Simulation summary

| Formula | Symmetry | System | Theory | Remark | Result |
|---|---|---|---|---|---|
| MnSr₃N₃ | P6₃/m | - | DFT-HSE06 | - | largest spin moment on one atom 1.848 μB |
| ordered InSbSe₁.₅Te₁.₅ | P2/m | on the lattice of Bi2Sb2Se3Te3 | HSE06+D3(BJ) | - | density of states within about 0.2 eV of the Fermi level 0.253 states/eV per atom |
| WV₂SiGe₅ | P1 | -3.6% uniaxial strain along [010], other dimensions held | DFT-r2SCAN | - | density of states within about 0.2 eV of the Fermi level 0.458 states/eV per atom; uniaxial stress, positive in tension -13.00 GPa |
| BiInSSe₂ | P3m1 | - | rev-vdW-DF2 | - | computed band gap 0.66 eV |
| MoCo2Pt | P4/mmm | - | DFT-PBEsol | - | density of states within about 0.2 eV of the Fermi level 1.252 states/eV per atom; mean Fermi velocity 2.110 10⁵ m/s; spin polarisation near the Fermi level 0.22 %; shear modulus (Hill average) 141.9 GPa; Young's modulus (Hill average) 366.5 GPa; elastic constant C11 459.7 GPa |
| CrZr₅N₆ | C2/m | on the lattice of Ti5CrN6 | DFT-HSE06 | - | computed band gap 0.00 eV |
| PbFeTeO₆ | P312 | - | DFT-r2SCAN | doubtful | net magnetic moment 0.22 μB/atom |
| NbCr₂TiO₈ | C222 | at 4.5 GPa | DFT-r2SCAN | - | volume 11.2 Å³/atom |